Computed values

When LiAgIn₂Se₄ [I4̄] (-1% isotropic strain within the (100) plane) is calculated with PBE0, the calculated minimum direct energy gap is 2.436 eV.

We ran HSE06 on Hg₃Zn₃SSe₅ [P3m1] (+2.4% isotropic strain within the (0001) plane) and found that its calculated minimum direct energy gap is 0.628 eV.

We ran HSE06 on ordered Ba₀.₂₅Sr₀.₇₅O [Cmmm] and found that its calculated minimum direct energy gap is 4.187 eV.

When Na2AuGaF6 [C2/m] is calculated with HSE06, the calculated minimum direct energy gap is 4.724 eV.

When CaS₂C₂O₆H₆ [R3̄] (constrained to the CaS₂C₂O₆F₆ lattice) is calculated with LC-ωPBE, the calculated minimum direct energy gap is 11.82 eV.

We ran HSE06 on Cs₆OSe₂ [P3̄m1] (constrained to the Rb₆OSe₂ lattice) and found that its calculated minimum direct energy gap is 3.524 eV and its hole effective mass (harmonic mean over directions) is 1.040 m0.

When Zn₃In₂Se₆ [R3] (uniaxial strain ε = +0.75% along [112̄0]) is calculated with HSE12, the calculated minimum direct energy gap is 2.208 eV.

We ran DD-r²SCANH+SOC on ordered CdPb₂I₅.₅Br₀.₅ [Pm] and found that its calculated minimum direct energy gap is 2.626 eV.

We ran PBE0-1/3 on Cu2Mo2O7 [P-1] and found that its calculated minimum direct energy gap is 3.794 eV, its Hill-averaged shear modulus G_H is 16.17 GPa, its isotropic Young's modulus in the Voigt–Reuss–Hill (VRH) scheme is 44.70 GPa, its ν_VRH is 0.382, its polycrystalline longitudinal sound velocity is 4.129 km/s and its polycrystalline shear wave velocity is 1.804 km/s.

We ran HSE06 on MgBePbGeAs₄ [C2] (constrained to the MgBeSnPbAs₄ lattice) and found that its calculated minimum direct energy gap is 0.595 eV.

When CdSnSi2O7 [C2] is calculated with HSE06, the calculated minimum direct energy gap is 4.955 eV, the hole effective mass (harmonic mean over directions) is 1.610 m0 and the median optical transition energy E_med is 13.03 eV.

We ran mBJ on ordered Si₀.₅Ge₀.₃Sn₀.₂ [Cm] (uniaxial strain ε = +1.5% along [001]) and found that its calculated minimum direct energy gap is 0.804 eV.

When ordered Sr₀.₅Ca₀.₅F₂ [P4/mmm] (-3% biaxial strain parallel to (001), zero out-of-plane strain) is calculated with DD-RSH-CAM, the calculated minimum direct energy gap is 13.42 eV.

When CdTeMoO6 [P21212] is calculated with GW (G₀W₀@r²SCAN), the calculated minimum direct energy gap is 4.911 eV. Experimentally, CdTeMoO6 (tetragonal, P-421m) has a band gap of 3.59 eV.

When La3NbO7 [Pnma] (-1.2% biaxial strain in the (100) plane) is calculated with HISS, the calculated minimum direct energy gap is 5.124 eV and the hole effective mass (harmonic mean over directions) is 2.015 m0.

We ran PBEsol0 on MgY₂Se₄ [I4̄] (constrained to the MgIn₂Se₄ lattice) and found that its calculated minimum direct energy gap is 3.940 eV.

When Rb₂ZnSnTe₄ [I4̄2m] (uniaxial strain ε = -1.5% along [001]) is calculated with LDA, the calculated minimum direct energy gap is 1.018 eV.

We ran HSE06 on K₂SnSeTe [P2₁/m] (uniaxial strain ε = +0.75% along [010]) and found that its calculated minimum direct energy gap is 1.536 eV, its strain energy E_s is 0.138 meV atom⁻¹ and its σ (uniaxial, tension positive) is 0.231 GPa.

When C₄H₁₀F₄GeS₂ [P2₁/c] is calculated with HSE06+D3(BJ), the calculated minimum direct energy gap is 6.007 eV.

We ran DD-RSH-CAM on C₂₀H₁₄N₂ [P1̄] (at a pressure of 2 GPa) and found that its calculated minimum direct energy gap is 3.767 eV.

When TlAlO2 [Ima2] (on the lattice of TlGaO2) is calculated with WC, the calculated minimum direct energy gap is 2.798 eV.

We ran HSE12 on Na₂CuSbS₄ [I4̄2m] and found that its calculated minimum direct energy gap is 2.142 eV.

We ran WC on ordered W₀.₂₅Mo₀.₇₅S₁.₅Se₀.₅ [Imm2] and found that its calculated minimum direct energy gap is 1.125 eV.

When Sb2Se2Te [R-3m] (+1% uniaxial strain along [0001]) is calculated with B3LYP+SOC, the calculated minimum direct energy gap is 1.053 eV.